DFT results

formula & space group & functional & lowest optical phonon at the zone centre (negative if imaginary) [cm⁻¹] \\
\hline
orthorhombic In2GaAl2N5 (indium gallium aluminum nitride) & Imm2 & PBEsol & 89.41 \\